Calculated properties

When monoclinic Ag<sub>2</sub>Ga<sub>2</sub>SeTe<sub>3</sub> in C2 is calculated with HSEsol, the electron effective mass m* is 0.10 m_0.